Calculations on nitrogen substituting for oxygen in amorphous indium gallium zinc oxide (In:Ga:Zn = 5:1:3) (O site, originally CN = 3 with r(O–Zn) = 1.91, 1.99 Å and r(O–In) = 2.25 Å) with DD-PBE0 (remark: a learned potential made the glass; not checked against measurements, and a related check on crystals missed; one site in one model) yield a (+1/−1) defect level below the bottom of the conduction band of 0.71 eV and a (+1/−1) defect level above the top of the valence band of 1.93 eV. With r2SCAN, we obtain for interstitial O in amorphous In-Zn oxide (In:Zn = 1:1) (mean over sites) (remark: a learned potential made the glass; not checked against measurements, and a related check on crystals missed; the RPA puts such levels lower in energy) a (0/−2) defect level below the bottom of the conduction band of 0.44 eV. With HISS, we obtain for low-density amorphous InGaZnO$_4$ (mass density 5.24 g/cm³) containing an O_i defect (at a site where it rests at charge 0 as a peroxide ion, with O bonded to Ga at 1.91 Å, Ga at 1.95 Å, and O bonded to In at 2.17 Å) (remark: a learned potential made the glass; not checked against measurements, and a related check on crystals missed; a single hole may be bound too weakly; one site in one model; a lower form of another sort isn't counted) a (0/−1) defect level below the bottom of the conduction band of 1.05 eV, a (−1/−2) defect level below the bottom of the conduction band of 1.60 eV, an acceptor ionization energy (0/−1) of 2.43 eV and a (−1/−2) defect level above the top of the valence band of 1.87 eV. With HSE06 (relaxed in HSE06), we obtain for H interstitial in amorphous In-Ga-Zn-O (In:Ga:Zn = 3:1:1) (mean across sites) (remark: a learned potential made the glass; not checked against measurements; the RPA puts such levels lower in energy; some of its traps are shallow in r2SCAN, and may ionise in a larger cell) a (+1/−1) defect level below the bottom of the conduction band of -0.89 eV and a thermodynamic transition level ε(+1/-1) measured downwards from the CBM, after any downhill hop in each charge state of -0.89 eV. Calculations on Sn_BV_N in an unsupported honeycomb BN monolayer (h-BN) with dielectric-dependent range-separated hybrid r2SCAN (remark: the conduction band edge is a weakly bound state; such values missed their lab check) yield a donor ionization energy (+1/0) of 6.08 eV and a (0/−1) defect level below the bottom of the conduction band of 1.85 eV. Calculations on the F dopant at the O site of amorphous In-Zn-O with cation ratio In:Zn = 1:5 (O site originally coordinated by three Zn at 1.90, 1.91 and 1.92 Å and one In at 2.30 Å) with r2SCAN (remark: a learned potential made the glass; not checked against measurements; one site in one model; may include the glass's own relaxation; the ion has left its site, so it's more like an interstitial near a neutral vacancy; in a larger cell the conduction band may take its electrons) yield a (+1/−1) defect level below the bottom of the conduction band of -0.68 eV. With DD-PBE0, we obtain for nitrogen substituting for oxygen in amorphous indium gallium zinc oxide (In:Ga:Zn = 2:1:3) (at an O site originally bonded to Ga at 1.86 Å, Zn at 1.95 Å, Ga at 1.95 Å) (remark: a learned potential made the glass; not checked against measurements, and a related check on crystals missed; a single hole may be bound too weakly; one site in one model) a donor ionization energy (+1/0) of 0.74 eV, a (0/−1) defect level below the bottom of the conduction band of 1.35 eV, a (+1/0) defect level above the top of the valence band of 2.25 eV and an acceptor ionization energy (0/−1) of 1.64 eV. With HISS, we obtain for H interstitial in amorphous In-Ga-Zn-O (In:Ga:Zn = 2:3:1) (174-atom model no. 2) (remark: a learned potential made the glass; not checked against measurements) an energy below the CB edge at which the formation energies of the most stable +1 site and the most stable -1 site cross (hydride only for charge -1) of -0.47 eV and an energy of the conduction band minimum relative to the (+1/-1) transition level, between each charge state's most favourable site of -0.32 eV. Calculations on O_i in amorphous In$_2$O$_3$ (site where the 0 charge state forms a peroxide anion, one O coordinated to three In at 2.22, 2.28 and 2.34 Å, the other to two In at 2.15 and 2.51 Å) with HSE06 (relaxed in HSE06) (remark: a learned potential made the glass; not checked against measurements, and a related check on crystals missed; the RPA puts such levels lower in energy; one site in one model) yield a (0/−2) defect level below the bottom of the conduction band of 0.46 eV. With HISS, we obtain for oxygen interstitial (O_i) in amorphous In-Ga oxide with In:Ga = 1:5 (at a site where it relaxes in charge state 0 to a peroxide ion, with O–Ga bonds of 1.91 and 2.07 Å on one O and 1.98 and 2.29 Å on the other) (remark: a learned potential made the glass; not checked against measurements, and a related check on crystals missed; a single hole may be bound too weakly; one site in one model) a (0/−1) defect level below the bottom of the conduction band of 1.35 eV, a (−1/−2) defect level below the bottom of the conduction band of 1.75 eV, an acceptor ionization energy (0/−1) of 2.83 eV and a (−1/−2) defect level above the top of the valence band of 2.43 eV. Calculations on N on O's site in amorphous In-Ga-Zn oxide (In:Ga:Zn = 4:2:3) (at an O site originally bonded to Zn at 1.90 Å, In at 2.05 Å, In at 2.19 Å) with DD-PBE0 (remark: a learned potential made the glass; not checked against measurements, and a related check on crystals missed; one site in one model; may include the glass's own relaxation) yield a (+1/−1) defect level below the bottom of the conduction band of 0.92 eV and a (+1/−1) defect level above the top of the valence band of 2.18 eV. Calculations on O-vacancy defect in a-In-Ga-Zn-O of metal composition In:Ga:Zn = 10:1:1 (atomic) (177-atom model no. 1) with HISS (remark: a learned potential made the glass; not checked against measurements) yield an energy of the conduction band minimum relative to the (+2/0) transition level, between each charge state's most favourable site of -0.25 eV. With DD-PBE0, we obtain for O interstitial in amorphous In-Ga-Zn-O (In:Ga:Zn = 3:2:1) (at a site where it rests at charge 0 as a peroxide ion, with O bonded to In at 2.15 Å, Zn at 2.17 Å, In at 2.55 Å, and O bonded to Ga at 1.88 Å, Zn at 2.19 Å) (remark: a learned potential made the glass; not checked against measurements, and a related check on crystals missed; one site in one model) a (0/−2) defect level below the bottom of the conduction band of 1.18 eV and a (0/−2) defect level above the top of the valence band of 2.08 eV. Calculations on fluorine substituting for oxygen in amorphous indium gallium zinc oxide (In:Ga:Zn = 1:1:4) (in place of an O atom that was bonded to two Zn (1.97, 1.97 Å) and two In (2.08, 2.48 Å)) with HSE06 (remark: a learned potential made the glass; not checked against measurements; one site in one model) yield a (+1/−1) defect level below the bottom of the conduction band of -0.91 eV. Calculations on nitrogen substituting for oxygen in amorphous indium gallium zinc oxide (In:Ga:Zn = 2:1:1) (O site originally coordinated by Ga (1.87 Å) and two In (2.05 and 2.14 Å)) with HISS (remark: a learned potential made the glass; not checked against measurements, and a related check on crystals missed; one site in one model) yield a (+1/−1) defect level below the bottom of the conduction band of 1.25 eV and a (+1/−1) defect level above the top of the valence band of 1.80 eV. With r2SCAN, we obtain for hydrogen interstitial (H_i) in amorphous In-Zn oxide with In:Zn = 1:2 (156-atom model no. 5) (remark: a learned potential made the glass; not checked against measurements; the RPA puts such levels lower in energy) an energy below the CB edge at which the formation energies of the most stable +1 site and the most stable -1 site cross (hydride only for charge -1) of -1.33 eV.